## Ag3CuPd2Sn2 (Amm2, #38)
SevenNet-0 (machine-learned potential) results
cell volume per atom: 17.5 Å3/atom

## InGa3P3Sb (R3m, #160), (0001) plane strained biaxially by +1%
HSE06 results
calculated E_gap: 0.35 eV